Simulation summary

Q: What does r2SCAN give for cubic ordered Mg₀.₅Cd₀.₅Ni₃N (No. 225)?
A: The net moment is 0.00 μB/atom.

Task: estimate the r2SCAN result for rhombohedral CaZr₃P₄ (No. 166).
Answer: energy of formation -1.51 eV/atom

Q: What does rev-vdW-DF2 give for (CF4)(ClF) (Pm)?
A: The density is 1.90 g/cm³ and the energy above competing phases is 54 meV/atom.

Task: estimate the r2SCAN result for monoclinic Li₂YSbS₄ (No. 5).
Answer: energy of formation -1.44 eV/atom

Q: What does r2SCAN+rVV10 give for trigonal CsCu₃S₂ (No. 164)?
A: The net moment is 0.00 μB/atom.

Q: What does r2SCAN+D4, averaged at 300 K give for monoclinic ordered BiI₀.₅Br₀.₅ (No. 12)?
A: The mean hole mass is 0.78 mₑ.

Q: What does r2SCAN give for tetragonal SrGa₂Sn₂ (No. 139)?
A: The volume is 25.9 Å³/atom.

Task: estimate the r2SCAN with spin-orbit coupling result for trigonal BaGaGeH (No. 156).
Answer: valley splitting of the valence edge in r2SCAN 0.000 meV